formula; symmetry; case; method; result; experiment
In2AlP3; P3m1; +1.6% uniaxial strain along [0001]; PBE; "lattice constant a 4.086 Å; lattice constant c 10.22 Å; density 3.929 g/cm³; mean distance to the nearest neighbour 2.482 Å; shortest distance from In to its first shell of neighbours 2.544 Å; longest distance from In to its first shell of neighbours 2.605 Å"; -
NbSi4C3Ge2; P3m1; at 12 GPa; PBEsol; "lattice constant a 2.957 Å; lattice constant c 16.72 Å; density 5.071 g/cm³; mean distance to the nearest neighbour 2.022 Å; shortest distance from C to its first shell of neighbours 1.807 Å; longest distance from C to its first shell of neighbours 1.887 Å"; -
1T-HfS2; P-3m1; -; PBE+D3(BJ); "lattice constant a 3.606 Å; lattice constant c 5.768 Å; density 6.204 g/cm³; mean distance to the nearest neighbour 2.541 Å"; a = 3.635, c = 5.837 Å (octahedral coordination), density 6.03 g/cm³ (hexagonal, theoretical density)
t-HfO₂; -; +0.75% biaxial strain in the (001) plane; LDA; "lattice constant a 3.554 Å; lattice constant c 5.059 Å; density 10.94 g/cm³; mean distance to the nearest neighbour 2.058 Å; shortest distance from O to its first shell of neighbours 2.058 Å; longest distance from O to its first shell of neighbours 2.553 Å"; unstrained HfO2 (phase not stated): density 10.1 g/cm³
NiRbBO₃; P2₁2₁2₁; -; PBE+U; "lattice constant a 6.988 Å; lattice constant b 7.002 Å; lattice constant c 7.003 Å"; -
CoMo₂; Fm3̄m; at 5 GPa; PBE; "lattice constant a 5.690 Å; density 9.043 g/cm³; mean distance to the nearest neighbour 2.464 Å; shortest distance from Co to its first shell of neighbours 2.464 Å; longest distance from Co to its first shell of neighbours 2.464 Å; change in volume -2.351 %"; -
ScTiH4; R-3m; -; PBEsol; "lattice constant a 3.213 Å; lattice constant c 15.72 Å; density 3.435 g/cm³; mean distance to the nearest neighbour 1.921 Å"; -
SnSiO₄; I4₁md; +1% uniaxial strain along [001]; PBE; "lattice constant a 6.440 Å; lattice constant c 6.004 Å; density 5.623 g/cm³; mean distance to the nearest neighbour 1.829 Å; shortest distance from Sn to its first shell of neighbours 2.032 Å; longest distance from Sn to its first shell of neighbours 2.078 Å"; -
NbTaAsP; Cm; -; PBE; "lattice constant a 12.08 Å; lattice constant b 3.425 Å; lattice constant c 6.764 Å; density 9.389 g/cm³; mean distance to the nearest neighbour 2.561 Å; β of the conventional cell 106.3 °"; -
CoAgAl2; P4/mmm; -2% biaxial strain in the (001) plane; PBEsol; "lattice constant a 2.793 Å; lattice constant c 6.920 Å; density 6.791 g/cm³; mean distance to the nearest neighbour 2.525 Å; shortest distance from Co to its first shell of neighbours 2.435 Å; longest distance from Co to its first shell of neighbours 2.435 Å"; -
PdAuSn8; C222; at 4 GPa; PBE; "lattice constant a 6.482 Å; lattice constant b 11.56 Å; lattice constant c 6.425 Å; density 8.646 g/cm³; mean distance to the nearest neighbour 2.801 Å; shortest distance from Au to its first shell of neighbours 2.855 Å"; -
GaTe; -; two-dimensional (2D) nanosheet, +2% uniaxial strain in its plane, at right angles to a shortest lattice vector; PBEsol; "lattice constant a 4.091 Å; lattice constant b 23.82 Å; mean distance to the nearest neighbour 2.545 Å; height between the outermost atoms 5.355 Å; shortest distance from Ga to its first shell of neighbours 2.418 Å; longest distance from Ga to its first shell of neighbours 2.691 Å"; -
HfSnSe2Te2; -; sheet, +2% uniaxial strain in its plane, at right angles to a shortest lattice vector; PBE; "lattice constant a 3.855 Å; lattice constant b 7.165 Å; mean distance to the nearest neighbour 2.763 Å; height between the outermost atoms 3.394 Å; shortest distance from Se to its first shell of neighbours 2.620 Å; longest distance from Se to its first shell of neighbours 3.042 Å"; -
delta′-NbN; P6₃/mmc; -; PBE; "lattice constant a 2.982 Å; lattice constant c 5.566 Å; density 8.286 g/cm³; mean distance to the nearest neighbour 2.214 Å"; "a = 2.965, c = 5.535 Å (δ', hexagonal); NbN (fcc, Fm-3m): density 8.41 g/cm³ (from lattice parameter)"
TiCrN₂; P4/mmm; -; PBEsol; "lattice constant a 2.940 Å; lattice constant c 4.132 Å; density 5.944 g/cm³; mean distance to the nearest neighbour 2.066 Å; shortest distance from Ti to its first shell of neighbours 2.066 Å; longest distance from Ti to its first shell of neighbours 2.079 Å"; -
Nb₃TaTi₂N₆; Cm; +1.2% biaxial strain in the (100) plane; PBE; "lattice constant a 13.41 Å; lattice constant b 3.116 Å; lattice constant c 6.266 Å; density 8.325 g/cm³; mean distance to the nearest neighbour 2.150 Å; shortest distance from Ta to its first shell of neighbours 2.123 Å"; -
zincblende HgSe; -; -; PBEsol; "lattice constant a 6.131 Å; density 8.058 g/cm³; mean distance to the nearest neighbour 2.655 Å; shortest distance from Hg to its first shell of neighbours 2.655 Å; longest distance from Hg to its first shell of neighbours 2.655 Å"; a = 6.07 Å (zinc blende, 300 K), density 8.239 g/cm³ (sphalerite, 298 K, X-ray density)
BaSrHf2O6; P4/mmm; +1.5% biaxial strain in the (110) plane; PBEsol; "lattice constant a 4.136 Å; lattice constant c 8.373 Å; density 7.863 g/cm³; mean distance to the nearest neighbour 2.236 Å; shortest distance from Hf to its first shell of neighbours 2.063 Å; longest distance from Hf to its first shell of neighbours 2.123 Å"; -
EuHfCu7; C2/m; -; PBE+U; "lattice constant a 4.997 Å; lattice constant b 8.623 Å; lattice constant c 12.86 Å; β of the conventional cell 97.90 °"; -
TiBaSe₂H₂; Pmm2; -; PBE; "lattice constant a 3.700 Å; lattice constant b 3.881 Å; lattice constant c 7.183 Å; density 5.557 g/cm³; mean distance to the nearest neighbour 2.254 Å"; -
Ti5Nb2N7; C2/m; +1.5% biaxial strain in the (010) plane; PBE; "lattice constant a 10.25 Å; lattice constant b 3.006 Å; lattice constant c 9.261 Å; density 6.119 g/cm³; mean distance to the nearest neighbour 2.135 Å; shortest distance from N to its first shell of neighbours 2.111 Å"; -
Nb₂LiNaO₆; R3; -; PBE; "lattice constant a 5.393 Å; lattice constant c 14.00 Å; density 4.402 g/cm³; mean distance to the nearest neighbour 1.960 Å; shortest distance from Li to its first shell of neighbours 2.182 Å; longest distance from Li to its first shell of neighbours 2.278 Å"; -
Sr2PbTi3O9; P4/mmm; +0.5% biaxial strain in the (001) plane; r2SCAN; "lattice constant a 3.941 Å; lattice constant c 11.73 Å; density 6.106 g/cm³; mean distance to the nearest neighbour 2.121 Å; shortest distance from Ti to its first shell of neighbours 1.946 Å; longest distance from Ti to its first shell of neighbours 1.971 Å"; -
ScAgSe₂; I4₁/amd; -; PBE; "lattice constant a 5.482 Å; lattice constant c 12.09 Å; density 5.684 g/cm³; mean distance to the nearest neighbour 2.717 Å; shortest distance from Sc to its first shell of neighbours 2.702 Å; longest distance from Sc to its first shell of neighbours 2.759 Å"; ScAgSe2 (orthorhombic, AgErSe2 type, P212121): density 5.33 g/cm³ (X-ray density)